First-principles data

formula, system, functional, ground-state spin multiplicity
gaseous W(SiClF2)Cl4, -, ωB97M-V//ωB97X-D3(BJ), 2
gaseous Sn(triaz)2, "triaz: 1,3-diisopropyltriazenido", ωB97M-V//PBE0-D3(BJ), 1